Calculated properties

Within r2SCAN+rVV10, BBiRaS4 in C2/m is found to have a nearest neighbours (B–S) of 1.79 Å, a nearest neighbours (Bi–S) of 2.51 Å and a nearest neighbours (Ra–S) of 3.27 Å. Within r2SCAN, GaOPS3 in P1 is found to have a hole mass (at 9° from [01−1]) of 1.2 m_e, a hole mass (at 16° from [111]) of 1.8 m_e and a hole mass (at 19° from a) of 4.1 m_e.